| Compound | Space group | Functional | Result |
|---|---|---|---|
| ULaO₂Cl₂ | P4mm | r2SCAN+U shifted to the HSE06 gap | n(E ⊥ c) at 589 nm 2.19; refractive index n in the crystallographic c direction at λ = 589 nm 2.12 |
| Fe₂OBr₃ | C2/m | r2SCAN+U+rVV10 shifted to the HSE06 gap | refractive index (589 nm, 34° from c) 2.25; index of refraction at 589 nm along a principal axis tilted 10° from a 2.55; refractive index at 589 nm in a direction 21° from the b axis 2.64 |
| TlNa₂KI₄ | P2/m | r2SCAN+rVV10 shifted to the HSE06 gap | real part of the refractive index for E ∥ b at 589 nm 2.03; real part of the refractive index for E ∥ a at 589 nm 2.03; refractive index n for 589 nm light polarised normal to (001) 2.07 |
| Ba3TiTa4O15 | P4/mbm | r2SCAN shifted to the HSE06 gap | n(E ⊥ c) at 589 nm 2.19; refractive index n in the crystallographic c direction at λ = 589 nm 2.27 |
| C₁₁H₈Br₂ | P1̄ | r2SCAN+rVV10 shifted to the HSE06 gap | refractive index at 589 nm in a direction 30° from the b axis 1.69; index of refraction at 589 nm along a principal axis tilted 37° from a 2.08; refractive index (589 nm, 50° from c) 2.32 |
| TlH₄Cl | C2/m | r2SCAN shifted to the HSE06 gap + spin-orbit coupling | n (λ = 589 nm, E nearly ⊥ bc) 1.71; real part of the refractive index for E ∥ b at 589 nm 2.01; refractive index (589 nm, 7° from c) 2.05 |
| Pb₃Se₂Br₂ | C2/m | r2SCAN+rVV10 shifted to the HSE06 gap | refractive index (589 nm, 23° from c) 2.98; index of refraction at 589 nm along a principal axis tilted 15° from a 3.57; real part of the refractive index for E ∥ b at 589 nm 3.76 |
| Rb3CeAc3O8 | R-3m | r2SCAN shifted to the HSE06 gap + spin-orbit coupling | n(E ⊥ c) at 589 nm 1.86; refractive index n in the crystallographic c direction at λ = 589 nm 1.74 |
| UNa₂Se₄ | Cmmm | r2SCAN+rVV10 shifted to the HSE06 gap | real part of the refractive index for E ∥ a at 589 nm 2.58; real part of the refractive index for E ∥ b at 589 nm 3.20; refractive index n in the crystallographic c direction at λ = 589 nm 2.18 |
| C8H7NO3 | Pc | r2SCAN+rVV10 shifted to the HSE06 gap | real part of the refractive index for E ∥ b at 589 nm 1.64; refractive index (589 nm, 30° from c) 1.84; index of refraction at 589 nm along a principal axis tilted 30° from a 2.18 |
| Ac₃LiB₂O₈ | P3̄m1 | r2SCAN shifted to the HSE06 gap | n(E ⊥ c) at 589 nm 1.96; refractive index n in the crystallographic c direction at λ = 589 nm 2.00 |
| MoAcO₄Br | C2/m | r2SCAN shifted to the HSE06 gap | real part of the refractive index for E ∥ b at 589 nm 1.88; refractive index n for 589 nm light polarised normal to (001) 1.99; real part of the refractive index for E ∥ a at 589 nm 2.01 |
| InCu₂KCl₈ | P1̄ | r2SCAN+rVV10 shifted to the HSE06 gap | index of refraction at 589 nm along a principal axis tilted 16° from a 1.68; refractive index (589 nm, 16° from c) 1.87; refractive index at 589 nm in a direction 28° from the b axis 1.92 |
| ZrIn₂Hg₂Cl₆ | C2/m | r2SCAN+rVV10 shifted to the HSE06 gap | real part of the refractive index for E ∥ b at 589 nm 2.56; index of refraction for 589 nm light polarized perpendicular to the bc-plane 2.56; refractive index n in the crystallographic c direction at λ = 589 nm 4.14 |
| C₁₄H₈O₃ | P2₁2₁2 | r2SCAN+rVV10 shifted to the HSE06 gap | real part of the refractive index for E ∥ a at 589 nm 1.69; real part of the refractive index for E ∥ b at 589 nm 2.14; refractive index n in the crystallographic c direction at λ = 589 nm 2.04 |
| C₁₁H₁₂O₅ | P1 | r2SCAN+rVV10 shifted to the HSE06 gap | index of refraction at 589 nm along a principal axis tilted 49° from a 1.53; refractive index (589 nm, 38° from c) 1.83; index of refraction at 589 nm along a principal axis tilted 51° from a 1.86 |
| MnTlBr₄ | P1̄ | r2SCAN+U+rVV10 shifted to the HSE06 gap | index of refraction at 589 nm along a principal axis tilted 36° from a 1.54; refractive index at 589 nm in a direction 51° from the b axis 2.00; refractive index (589 nm, 39° from c) 2.57 |
| NiCuF₅ | Immm | r2SCAN+U shifted to the HSE06 gap | real part of the refractive index for E ∥ a at 589 nm 2.12; real part of the refractive index for E ∥ b at 589 nm 1.98; refractive index n in the crystallographic c direction at λ = 589 nm 2.50 |
| Fe₂Sr₃O₆ | R3̄c | r2SCAN+U shifted to the HSE06 gap | n(E ⊥ c) at 589 nm 2.03; refractive index n in the crystallographic c direction at λ = 589 nm 2.23 |
| Sr3GeS4 | Pmmm | r2SCAN+rVV10 shifted to the HSE06 gap | real part of the refractive index for E ∥ a at 589 nm 2.65; real part of the refractive index for E ∥ b at 589 nm 3.53; refractive index n in the crystallographic c direction at λ = 589 nm 2.58 |
| Ag₅PSe₄Br₂ | Amm2 | r2SCAN+rVV10 shifted to the HSE06 gap | real part of the refractive index for E ∥ a at 589 nm 2.89; real part of the refractive index for E ∥ b at 589 nm 3.07; refractive index n in the crystallographic c direction at λ = 589 nm 2.86 |
| HoOCl | P4/nmm | r2SCAN shifted to the HSE06 gap | n(E ⊥ c) at 589 nm 2.02; refractive index n in the crystallographic c direction at λ = 589 nm 1.98 |
| Tb3In5S12 | P21/m | r2SCAN shifted to the HSE06 gap | refractive index (589 nm, 30° from c) 2.79; real part of the refractive index for E ∥ b at 589 nm 2.81; index of refraction at 589 nm along a principal axis tilted 24° from a 2.89 |
| C₂₈H₃₈Cl₂Cu₂N₂P₂PtS₂ | P1̄ | r2SCAN+rVV10 shifted to the HSE06 gap | index of refraction at 589 nm along a principal axis tilted 43° from a 1.75; refractive index (589 nm, 23° from c) 1.85; refractive index at 589 nm in a direction 41° from the b axis 2.18 |